When the Σ81 (778)[1-10] symmetric tilt grain boundary in bcc Ta is calculated with PBEsol + Landauer transport (remark: the same calculation in r2SCAN missed its lab check; a lower structure may exist; may depend on the cell's size), the specific resistance (resistance × area) is 1.06 fΩ m², the 1 − T̄ (T̄ = mean electron transmission probability) is 65.0 % and the Landauer G/A is 0.6163 ×10¹⁵ S/m². We ran r2SCAN + Landauer transport on the Σ3 (110) twist grain boundary in fcc Au (remark: this method missed its lab check) and found that its specific resistance (resistance × area) is 0.286 fΩ m², its 1 − T̄ (T̄ = mean electron transmission probability) is 20.5 % and its Landauer G/A is 0.7176 ×10¹⁵ S/m². When the Σ13 (31-40)[0001] symmetric tilt grain boundary in AlB2-type TiB2 is calculated with r2SCAN + Landauer transport (remark: this method missed its lab check on pure metals' clean boundaries), the specific resistance (resistance × area) is 2.71 fΩ m², the 1 − T̄ (T̄ = mean electron transmission probability) is 48.6 % and the Landauer G/A is 0.1794 ×10¹⁵ S/m². When the hcp Ti (21-31) twin boundary is calculated with LDA + Landauer transport (remark: the same calculation in r2SCAN missed its lab check; may depend on the cell's size; its magnetic state is unsure), the specific resistance (resistance × area) is 2.68 fΩ m², the 1 − T̄ (T̄ = mean electron transmission probability) is 63.2 % and the Landauer G/A is 0.2358 ×10¹⁵ S/m². We ran PBEsol + Landauer transport on the Σ9 (221) twin boundary in B20 CoSi (remark: the same calculation in r2SCAN missed its lab check on pure metals' clean boundaries; sensitive to the cell, as the crystal has few channels; its magnetic state is unsure) and found that its specific resistance (resistance × area) is 26.5 fΩ m², its 1 − T̄ (T̄ = mean electron transmission probability) is 67.0 % and its Landauer G/A is 0.02525 ×10¹⁵ S/m². We ran PBEsol + Landauer transport on the (50-54) twin boundary in WC-type TaN (remark: the same calculation in r2SCAN missed its lab check on pure metals' clean boundaries; a lower structure may exist; sensitive to the cell, as the crystal has few channels) and found that its specific resistance (resistance × area) is 46.5 fΩ m², its 1 − T̄ (T̄ = mean electron transmission probability) is 66.0 % and its Landauer G/A is 0.01419 ×10¹⁵ S/m². When the Σ11 (7 7 10)/(1 1 14)[1-10] asymmetric tilt grain boundary in bcc W is calculated with PBEsol + spin-orbit coupling + Landauer transport (remark: the same calculation in r2SCAN missed its lab check), the specific resistance (resistance × area) is 1.84 fΩ m², the 1 − T̄ for electrons incident from the (7 7 10) grain (T̄ = mean transmission probability) is 58.9 %, the 1 − T̄ for electrons incident from the (1 1 14) grain (T̄ = mean transmission probability) is 60.3 % and the Landauer G/A is 0.3239 ×10¹⁵ S/m². When Si-terminated fluorite CoSi2(111) joined to a like-terminated fluorite CoSi2(111) slab through 8.2 × 10¹⁴ atoms cm⁻² of chlorine (listed from the bottom up, close-packed rows parallel, the two leads aligned) is calculated with PBEsol + Landauer transport (remark: the same calculation in r2SCAN missed its lab check on sharp joins of pure metals; an idealized interface; a lead's crystal is distorted beside the interface; a lower structure may exist), the specific resistance (resistance × area) is 77.4 fΩ m² and the Landauer G/A is 0.01272 ×10¹⁵ S/m².